thermal ALD of Mo on Mo(110) from Mo(PhMe)2, then N2O, doses: 10 Pa for 2 s then 100 Pa for 10 s, with 5 s purges by a mean-field microkinetic model on optB88-vdW//rev-vdW-DF2 (worse than guessing on published processes) (remark: this model missed its lab check; depends on steps whose barriers are unknown; the model has no sink for the precursor's carbon, so any that stays limits growth; saturation is unsure, as dense layers rebuild the surface) → low-temperature edge of the ALD window for temperatures scanned from 50 to 400 °C 375 °C
thermal ALD of Rh on Rh(211) from RhCp(CO)2, then NH3, doses: 10 Pa for 2 s then 100 Pa for 10 s, with 5 s purges by a mean-field microkinetic model on r2SCAN+rVV10//rev-vdW-DF2 (worse than guessing on published processes) (remark: this model missed its lab check; every site acts as a step edge in the model; the precursor already loosens a ligand as it lands; the model has no sink for the precursor's carbon, so any that stays limits growth; the slab's lower magnetic state isn't used) → low-temperature edge of the ALD window for temperatures scanned from 50 to 400 °C 400 °C